Ag<sub>2</sub>TeBr<sub>6</sub> (space group R-3) by TM (remark: doubtful) → electron effective mass 0.90 mₑ
Mg2C3 (space group Pnnm) by mTASK → electron effective mass 0.47 mₑ
C8H4As2 (space group P21/c) by rVV10 → electron effective mass 1.26 mₑ
C<sub>6</sub>H<sub>3</sub>F<sub>3</sub> (space group C2/c) by rVV10 → electron effective mass 3.09 mₑ
rhombohedral TaBiBa<sub>2</sub>O<sub>6</sub>, at 6 GPa by rSCAN → electron effective mass 0.51 mₑ
SnMgP<sub>2</sub>O<sub>8</sub> (space group C2/m), -1% biaxial strain in the (010) plane by PBEsol → electron effective mass 0.55 mₑ
V<sub>2</sub>TiBaO<sub>8</sub> (space group P-3m1) by PBEsol → electron effective mass 1.03 mₑ
CS<sub>2</sub> (space group P4<sub>2</sub>/mnm) by mTASK (remark: doubtful) → electron effective mass 2.10 mₑ
SbIn<sub>3</sub>Se<sub>6</sub> (space group P2<sub>1</sub>/m), on the lattice of SbIn3S6 by r2SCAN → electron effective mass 0.45 mₑ
LiCa2AgCl6 (space group R3), +1% biaxial strain in the (0001) plane by rSCAN → electron effective mass 0.52 mₑ
Ca<sub>2</sub>SOCl<sub>2</sub> (space group C2) by HSE12s → electron effective mass 0.71 mₑ
Ga<sub>2</sub>Se<sub>2</sub>Te (space group I4<sub>1</sub>md), +0.5% biaxial strain in the (100) plane by HSE06 (remark: doubtful) → electron effective mass 0.19 mₑ
CuAuRb<sub>2</sub>Se<sub>2</sub> (space group C2/m) by LDA → electron effective mass 0.32 mₑ
delafossite AgInO2 (space group R-3m) by LDA (remark: doubtful: the gap is so narrow that the bands may be inverted) → electron effective mass 0.28 mₑ
Mg2CdSnO4 (space group Imm2) by HSE06 → electron effective mass 0.63 mₑ
Zn<sub>4</sub>Cd<sub>2</sub>MgTe<sub>7</sub> (space group R3m), +1.5% biaxial strain in the (0001) plane, other dimensions held by r2SCAN → electron effective mass 0.11 mₑ
Mg2SiO4 (space group P-3m1), -2.4% biaxial strain in the (0001) plane by rMS-RPBEl → electron effective mass 0.41 mₑ
Ga<sub>2</sub>BN<sub>3</sub> (space group Imm2) by WC → electron effective mass 0.28 mₑ
C<sub>6</sub>H<sub>14</sub>O<sub>5</sub> (space group C2) by LDA → electron effective mass 3.16 mₑ
ZnAs2F12 (space group P-1), at 3 GPa by r2SCAN+D3(BJ) → electron effective mass 0.73 mₑ
CaSrPb<sub>2</sub>S<sub>4</sub> (space group P2/m) by r2SCAN → electron effective mass 0.30 mₑ
SO3 (space group P-421c) by r2SCAN+rVV10 → electron effective mass 0.76 mₑ
ZrGeO4 (space group P21/c) by PBEsol → electron effective mass 0.53 mₑ
ZrPbSi<sub>2</sub>O<sub>7</sub> (space group C2), on the lattice of CaZrSi2O7 by MS2 → electron effective mass 1.04 mₑ
LaSrPSe (space group R3m) by mTASK → electron effective mass 0.43 mₑ
V<sub>2</sub>BiInO<sub>8</sub> (space group I-4) by HSE06 → electron effective mass 1.32 mₑ
GaAlAg<sub>2</sub>O<sub>4</sub> (space group P2/m) by TASK → electron effective mass 0.47 mₑ
Ge2SeTe (space group Cm) by LDA (remark: doubtful: the gap is so narrow that the bands may be inverted) → electron effective mass 0.15 mₑ
ZrSn<sub>2</sub>SSe<sub>5</sub> (space group P3m1) by HSE06 → electron effective mass 0.44 mₑ
PS<sub>3</sub>F (space group Pc) by rev-vdW-DF2 → electron effective mass 1.42 mₑ
Cd<sub>3</sub>BeTeS<sub>3</sub> (space group Amm2) by PBEsol+D3(BJ) → electron effective mass 0.14 mₑ
C4H5IN2O (space group P-1), -1.5% biaxial strain in the (010) plane by rVV10 (remark: doubtful) → electron effective mass 1.34 mₑ